Rh on Mo's site in free-standing monolayer 2H-MoTe2 was studied in r2SCAN+rVV10 with spin–orbit coupling (remark: such values missed their lab check), where its trap level Et − Ev (0/−) equals 0.83 eV, its trap depth Ec − Et (0/−) equals 0.20 eV and its ε(0/-1) vs. vacuum equals -4.11 eV. Within r2SCAN+rVV10, the reaction N-H* + Ge2H6 → N-GeH2(GeH3)* + H2 on amorphous Si2N2O surface terminated with 1.7 NH2, 3.4 OH and 3.4 NH groups per nm² (supercell area of 1.18 nm²) (remark: one patch of a glass that a learned potential made; the slab has a lower form) is found to have a QTAIM charge of the reacting N atom at the transition state of -1.51 e and a QTAIM charge of the reacting Ge atom at the transition state of 1.11 e. HfI4 adsorbed on a full inhibitor layer of ethanol (bound by EtOH → C2H5O* + ½ H2; 5.7 per nm²) on Ru (0001), bare (supercell area of 1.57 nm²) was studied in r2SCAN+rVV10 (remark: not checked against measurements; it binds more strongly between the inhibitors), where its non-dissociative adsorption energy (negative if bound) equals -0.57 eV. a shorted capacitor of polar (Pca21) Hf0.5Zr0.5O2 (001) between Mo(110) electrodes (8 cation planes thick, ordered alloy, bcc Mo strained to fit the film, abrupt single-domain model, polarization counted from cubic fluorite, with 1 O removed for each outermost cation at its top interface) was studied in r2SCAN+rVV10 (remark: not checked against measurements; such voltages were far off in lab checks, mostly with the wrong sign), where its built-in potential at zero displacement field (top minus bottom electron barrier) equals -0.66 V.